DFT results

1. CMgMoTi [No. 186]: PBEsol (remark: without LO-TO splitting) top zone-centre optical mode 688 cm-1
2. Ca4MgSe6Sr [No. 12]: SevenNet-0+D3(BJ) (machine-learned potential) (remark: without LO-TO splitting) top zone-centre optical mode 227 cm-1